Calculated properties

crystal & space group & case & method & remark & result \\
\hline
β-trisilicon tetranitride & - & $\mathrm{Re_{Si}}$, spin-polarized, total moment 0 μB at charge state -1 and 1 μB at charge state -2, not the lowest-energy structure but a metastable one at charge state -1 & HISS & one charge is never the lowest (negative U); such values missed their lab check & reorganisation energy λ for q = -1, starting at the q = -2 equilibrium geometry 0.93 eV; S$_{HR}$ in charge state -1, from the geometry of charge state -2 22; effective phonon frequency ħΩ for charge state -1 in the -1/-2 configuration coordinate diagram 35 meV; reorganisation energy λ for q = -2, starting at the q = -1 equilibrium geometry 0.88 eV; S$_{HR}$ in charge state -2, from the geometry of charge state -1 22; effective phonon frequency ħΩ for charge state -2 in the -1/-2 configuration coordinate diagram 33 meV \\
α-aluminium oxide & - & $\mathrm{Hf_{Al}}$, total magnetization (μB): 1 for q = 0, 0 for q = -1 & r²SCAN & from an extrapolated curve; such values missed their lab check & reorganisation energy λ for q = -1, starting at the q = 0 equilibrium geometry 1.77 eV \\
wurtzite GaN & P63mc & Pt on Ga's site, net spin 1 μB at charge +2 and 2 μB at charge +1 & r²SCAN & such values missed their lab check & reorganisation energy λ for q = +2, starting at the q = +1 equilibrium geometry 0.39 eV; S$_{HR}$ in charge state +2, from the geometry of charge state +1 12; effective phonon frequency ħΩ for charge state +2 in the +2/+1 configuration coordinate diagram 23 meV; reorganisation energy λ for q = +1, starting at the q = +2 equilibrium geometry 0.45 eV; S$_{HR}$ in charge state +1, from the geometry of charge state +2 13; effective phonon frequency ħΩ for charge state +1 in the +2/+1 configuration coordinate diagram 26 meV \\
α-quartz silicon dioxide & P3$_{2}$21 & $\mathrm{N_{i}}$, spin-polarized, total moment 0 μB at charge state -1 and 1 μB at charge state -2, not the lowest-energy structure but a metastable one at charge state -1 & HSE06 & a lower electronic state was found; one charge is never the lowest (negative U); from an extrapolated curve; such values missed their lab check & reorganisation energy λ for q = -2, starting at the q = -1 equilibrium geometry 5.30 eV \\
monoclinic HfO2 & P21/c & Se on O's site, on the O site with 3 Hf neighbours at a mean 2.08 Å, net spin 0 μB at charge +4 and 1 μB at charge +3, in a metastable form at charge +4 & r²SCAN & it has rearranged away from the named sites; one charge is never the lowest (negative U); such values missed their lab check & reorganisation energy λ for q = +4, starting at the q = +3 equilibrium geometry 1.51 eV; S$_{HR}$ in charge state +4, from the geometry of charge state +3 32; effective phonon frequency ħΩ for charge state +4 in the +4/+3 configuration coordinate diagram 42 meV; reorganisation energy λ for q = +3, starting at the q = +4 equilibrium geometry 1.81 eV; S$_{HR}$ in charge state +3, from the geometry of charge state +4 70; effective phonon frequency ħΩ for charge state +3 in the +4/+3 configuration coordinate diagram 23 meV \\
C-type yttrium(III) oxide & - & $\mathrm{V_{O}}$, total magnetization (μB): 0 for q = 0, 1 for q = -1 & r²SCAN & such values missed their lab check & reorganisation energy λ for q = 0, starting at the q = -1 equilibrium geometry 0.74 eV; S$_{HR}$ in charge state 0, from the geometry of charge state -1 17; effective phonon frequency ħΩ for charge state 0 in the 0/-1 configuration coordinate diagram 34 meV; effective phonon frequency ħΩ for charge state -1 in the 0/-1 configuration coordinate diagram 32 meV \\
elemental silicon-I & - & $\mathrm{Zr_{i}}$, total magnetization (μB): 3 for q = +1, 2 for q = 0 & HISS & the spin is unsure; such values missed their lab check & reorganisation energy λ for q = +1, starting at the q = 0 equilibrium geometry 0.07 eV; S$_{HR}$ in charge state +1, from the geometry of charge state 0 2.3; effective phonon frequency ħΩ for charge state +1 in the +1/0 configuration coordinate diagram 29 meV; reorganisation energy λ for q = 0, starting at the q = +1 equilibrium geometry 0.06 eV; S$_{HR}$ in charge state 0, from the geometry of charge state +1 2.1; effective phonon frequency ħΩ for charge state 0 in the +1/0 configuration coordinate diagram 29 meV \\
zinc-blende SiGe & F-43m & Pd on Si's site, an ordered alloy, net spin 0 μB at charge 0 and 1 μB at charge -1 & DD-r2SCAN & the same atoms are lower as another defect; the spin is unsure; such values missed their lab check & reorganisation energy λ for q = 0, starting at the q = -1 equilibrium geometry 0.16 eV; S$_{HR}$ in charge state 0, from the geometry of charge state -1 14; effective phonon frequency ħΩ for charge state 0 in the 0/-1 configuration coordinate diagram 11 meV; reorganisation energy λ for q = -1, starting at the q = 0 equilibrium geometry 0.13 eV; S$_{HR}$ in charge state -1, from the geometry of charge state 0 14; effective phonon frequency ħΩ for charge state -1 in the 0/-1 configuration coordinate diagram 9 meV \\
4H-SiC & P63mc & interstitial Co, net spin 2 μB at charge +1 and 1 μB at charge 0, in a metastable form at charge +1 & DD-r2SCAN & one charge is never the lowest (negative U); such values missed their lab check & reorganisation energy λ for q = +1, starting at the q = 0 equilibrium geometry 0.46 eV; S$_{HR}$ in charge state +1, from the geometry of charge state 0 12; effective phonon frequency ħΩ for charge state +1 in the +1/0 configuration coordinate diagram 33 meV; reorganisation energy λ for q = 0, starting at the q = +1 equilibrium geometry 0.45 eV; S$_{HR}$ in charge state 0, from the geometry of charge state +1 11; effective phonon frequency ħΩ for charge state 0 in the +1/0 configuration coordinate diagram 34 meV \\
CuAu-I ordered In$_{0.5}$Ga$_{0.5}$As & P$\bar{4}$m2 & $\mathrm{As_{In}}$, total magnetization (μB): 0 for q = +2, 1 for q = +1 & HSE06 & such values missed their lab check & reorganisation energy λ for q = +2, starting at the q = +1 equilibrium geometry 0.17 eV; S$_{HR}$ in charge state +2, from the geometry of charge state +1 9.5; effective phonon frequency ħΩ for charge state +2 in the +2/+1 configuration coordinate diagram 17 meV; reorganisation energy λ for q = +1, starting at the q = +2 equilibrium geometry 0.17 eV; S$_{HR}$ in charge state +1, from the geometry of charge state +2 9.8; effective phonon frequency ħΩ for charge state +1 in the +2/+1 configuration coordinate diagram 17 meV \\
monoclinic zirconium oxide & P2$_{1}$/c & $\mathrm{W_{Zr}}$, total magnetization (μB): 0 for q = +2, 1 for q = +1 & r²SCAN & such values missed their lab check & reorganisation energy λ for q = +2, starting at the q = +1 equilibrium geometry 0.81 eV; S$_{HR}$ in charge state +2, from the geometry of charge state +1 13; effective phonon frequency ħΩ for charge state +2 in the +2/+1 configuration coordinate diagram 52 meV; reorganisation energy λ for q = +1, starting at the q = +2 equilibrium geometry 0.82 eV; S$_{HR}$ in charge state +1, from the geometry of charge state +2 14; effective phonon frequency ħΩ for charge state +1 in the +2/+1 configuration coordinate diagram 51 meV \\
InGaZnO4 & P2/m & Fe on Ga's site, with its cations ordered, net spin 4 μB at charge +1 and 5 μB at charge 0 & HSE06 & such values missed their lab check & reorganisation energy λ for q = +1, starting at the q = 0 equilibrium geometry 0.90 eV; S$_{HR}$ in charge state +1, from the geometry of charge state 0 18; effective phonon frequency ħΩ for charge state +1 in the +1/0 configuration coordinate diagram 44 meV; reorganisation energy λ for q = 0, starting at the q = +1 equilibrium geometry 1.16 eV; S$_{HR}$ in charge state 0, from the geometry of charge state +1 24; effective phonon frequency ħΩ for charge state 0 in the +1/0 configuration coordinate diagram 44 meV \\
β-gallia & - & $\mathrm{V_{O}}$-$\mathrm{V_{O}}$, first O site 3-coordinate by Ga, mean 1.91 Å, second O site 3-coordinate by Ga, mean 1.87 Å, spin-only moments 0 μB (charge +2) and 1 μB (charge +1) & HISS & one charge is never the lowest (negative U); such values missed their lab check & reorganisation energy λ for q = +2, starting at the q = +1 equilibrium geometry 1.35 eV; S$_{HR}$ in charge state +2, from the geometry of charge state +1 59; effective phonon frequency ħΩ for charge state +2 in the +2/+1 configuration coordinate diagram 19 meV; effective phonon frequency ħΩ for charge state +1 in the +2/+1 configuration coordinate diagram 20 meV \\
cubic indium sesquioxide & - & $\mathrm{S_{O}}$, total magnetization (μB): 0 for q = +2, 1 for q = +1 & HSE06 & one charge is never the lowest (negative U); such values missed their lab check & reorganisation energy λ for q = +2, starting at the q = +1 equilibrium geometry 2.38 eV; S$_{HR}$ in charge state +2, from the geometry of charge state +1 51; effective phonon frequency ħΩ for charge state +2 in the +2/+1 configuration coordinate diagram 45 meV; effective phonon frequency ħΩ for charge state +1 in the +2/+1 configuration coordinate diagram 23 meV \\
monoclinic ordered Hf$_{0.5}$Zr$_{0.5}$O$_{2}$ & Pc & $\mathrm{Pt_{Hf}}$, total magnetization (μB): 1 for q = -5, 0 for q = -6 & HISS & it has rearranged away from the named sites; one charge is never the lowest (negative U); an unsure charge correction; such values missed their lab check & reorganisation energy λ for q = -5, starting at the q = -6 equilibrium geometry 1.09 eV; S$_{HR}$ in charge state -5, from the geometry of charge state -6 36; effective phonon frequency ħΩ for charge state -5 in the -5/-6 configuration coordinate diagram 24 meV; reorganisation energy λ for q = -6, starting at the q = -5 equilibrium geometry 1.14 eV; S$_{HR}$ in charge state -6, from the geometry of charge state -5 38; effective phonon frequency ħΩ for charge state -6 in the -5/-6 configuration coordinate diagram 25 meV \\
wurtzite aluminium nitride & - & $\mathrm{H_{i}}$, spin-polarized, total moment 0 μB at charge state +1 and 1 μB at charge state 0, not the lowest-energy structure but a metastable one at charge state 0 & HISS & one charge is never the lowest (negative U); from an extrapolated curve; such values missed their lab check & reorganisation energy λ for q = 0, starting at the q = +1 equilibrium geometry 1.44 eV; S$_{HR}$ in charge state 0, from the geometry of charge state +1 31 \\